DFT results

Q: What does SCAN+rVV10 give for tetragonal Ta2B in No. 140?
A: The density of states within about 0.4 eV of the Fermi level is 0.417 states/eV per atom.

Q: What does HSE12 give for triclinic ZrSn3S5BrTe2 in No. 1 (dopant pair: middle)?
A: The density of states within about 0.4 eV of the Fermi level is 0.191 states/eV per atom.